Computed values

crystal & symmetry & system & theory & energy of formation [eV] \\
\hline
AuCuIn2Sn4 & P3m1 & neutral Cu-on-Sn antisite (next to 3 Au and 3 In), 32-atom cell, from the pure elements & r²SCAN & 0.48 \\